{"formula": "TiN", "sg": "Fm-3m", "case": "(100) cleavage through a layer of substitutional Mn on Ti sites, 2.79 Mn per nm² or 1 per 4 primitive cells of the plane, neutral cell, cut between atomic planes 2.12 Å apart, with Ti and N outermost on both sides, with Mn on the relaxed surface after cleaving", "xc": "DFT-r2SCAN", "Bader charge on Mn [e]": 1.33, "d_min(Mn-N) [Å]": 2.17, "Mn height above the topmost host atom [Å]": 0.09, "atomic magnetic moment of manganese [μ_B]": 4.03}
{"formula": "NbAl3", "sg": "I4/mmm", "case": "Mn substitutional on Al, the lowest of the inequivalent sites", "xc": "DFT-r2SCAN", "Bader charge on Mn [e]": -0.17, "atomic magnetic moment of manganese [μ_B]": 3.69, "V_rel [Å^3]": 1.2, "d_min(Mn-Al) [Å]": 2.69, "d_min(Mn-Nb) [Å]": 2.90}
{"formula": "AuAl2", "sg": "Fm-3m", "case": "Mn diffusing by the vacancy mechanism, on Al's site, paired with a vacancy of Al", "xc": "DFT-r2SCAN", "QTAIM (Bader) net atomic charge of Mn at the saddle point [e]": 0.80, "local magnetic moment on Mn in the transition state [μ_B]": 4.15, "defect relaxation volume in the saddle-point configuration [Å^3]": 3.2, "closest Mn-Au contact in the saddle-point configuration [Å]": 2.66, "closest Mn-Al contact in the saddle-point configuration [Å]": 2.89}
{"formula": "Ni2Al3", "sg": "P-3m1", "case": "Mn substitutional on Ni", "xc": "DFT-r2SCAN", "Bader charge on Mn [e]": -1.42, "atomic magnetic moment of manganese [μ_B]": 3.12, "V_rel [Å^3]": 6.4, "d_min(Mn-Al) [Å]": 2.45, "d_min(Mn-Ni) [Å]": 2.65}